First-principles data

At the HSEsol level, Ca2ScNbO6 (P4/mmm) (at 3 GPa) shows a computed band gap of 2.58 eV. According to HSE06@PBE, hexagonal germania (-0.75% uniaxial strain parallel to [11̄00]) has a computed band gap of 5.29 eV. In the lab, unstrained GeO2 (hexagonal, quartz type, P3121) shows a band gap of 6.6 eV. According to rVV10, Ga₂NBr (#187) has a computed band gap of 0.37 eV. At the DFT-LDA level, ordered TiSe₀.₅S₀.₅ (#25) (under biaxial strain of +3.6% in the (010) plane, other dimensions fixed) shows a computed band gap of 0.00 eV.